Calculated properties

- Sn + Tl system (two neutral atoms in free space), lowest electronic state found, the interaction energy over the bare nuclei's repulsion: scalar-relativistic r²SCAN (remark: not checked against measurements) ratio of the interatomic potential to the unscreened nuclear Coulomb repulsion at 0.4 Å 0.0602, ratio of the interatomic potential to the unscreened nuclear Coulomb repulsion at 0.45 Å 0.0474, ratio of the interatomic potential to the unscreened nuclear Coulomb repulsion at 0.5 Å 0.0382, ratio of the interatomic potential to the unscreened nuclear Coulomb repulsion at 0.6 Å 0.0258, ratio of the interatomic potential to the unscreened nuclear Coulomb repulsion at 0.7 Å 0.0175, ratio of the interatomic potential to the unscreened nuclear Coulomb repulsion at 0.8 Å 0.0120
- N + Ca system (two neutral atoms in free space), lowest electronic state found, the interaction energy over the bare nuclei's repulsion: scalar-relativistic r²SCAN (remark: not checked against measurements) ratio of the interatomic potential to the unscreened nuclear Coulomb repulsion at 0.1 Å 0.513, ratio of the interatomic potential to the unscreened nuclear Coulomb repulsion at 0.125 Å 0.450, ratio of the interatomic potential to the unscreened nuclear Coulomb repulsion at 0.15 Å 0.399, ratio of the interatomic potential to the unscreened nuclear Coulomb repulsion at 0.2 Å 0.315, ratio of the interatomic potential to the unscreened nuclear Coulomb repulsion at 0.25 Å 0.248, ratio of the interatomic potential to the unscreened nuclear Coulomb repulsion at 0.3 Å 0.197
- Sr + Ir system (two neutral atoms in free space), lowest electronic state found, the interaction energy over the bare nuclei's repulsion: scalar-relativistic r²SCAN (remark: not checked against measurements; lacks spin-orbit coupling, which matters here) ratio of the interatomic potential to the unscreened nuclear Coulomb repulsion at 1.1 Å 0.00369, ratio of the interatomic potential to the unscreened nuclear Coulomb repulsion at 1.2 Å 0.00248, ratio of the interatomic potential to the unscreened nuclear Coulomb repulsion at 1.3 Å 0.00164, ratio of the interatomic potential to the unscreened nuclear Coulomb repulsion at 1.4 Å 0.00105, ratio of the interatomic potential to the unscreened nuclear Coulomb repulsion at 1.5 Å 0.000642, ratio of the interatomic potential to the unscreened nuclear Coulomb repulsion at 1.6 Å 0.000361
- isolated neutral Cs–Cs diatomic system, lowest electronic state found, the interaction energy over the bare nuclei's repulsion: scalar-relativistic r²SCAN (remark: not checked against measurements) ratio of the interatomic potential to the unscreened nuclear Coulomb repulsion at 2.4 Å 0.000282, ratio of the interatomic potential to the unscreened nuclear Coulomb repulsion at 2.6 Å 0.000174, ratio of the interatomic potential to the unscreened nuclear Coulomb repulsion at 2.8 Å 0.000109, ratio of the interatomic potential to the unscreened nuclear Coulomb repulsion at 3 Å 6.98e-05, ratio of the interatomic potential to the unscreened nuclear Coulomb repulsion at 3.25 Å 3.95e-05, ratio of the interatomic potential to the unscreened nuclear Coulomb repulsion at 3.5 Å 1.87e-05